Simulation summary

DFT (r2SCAN) run on Ag2Al (space group C2/c), (001) surface, 4.6 Å film finished: surface energy = 0.86 J/m²
DFT (r2SCAN) run on Hf1 Ni2 Ti1 (010) surface (space group P2_1/m), 9.9 Å film finished: surface energy = 2.30 J/m²
PET-OMat-S (machine-learned potential) run on B4 Co2 Ta1 (001) surface (space group Immm), 12.4 Å film finished: surface energy = 2.36 J/m²
DFT (r2SCAN) run on Cs1 F6 Li1 Ti1 (11-20) surface (space group P312), 10.6 Å film finished: surface energy = 0.57 J/m²